DFT results

- HoTm (space group P4/mmm): r2SCAN (remark: 4f moments left out) net spin moment 0.0 μB/atom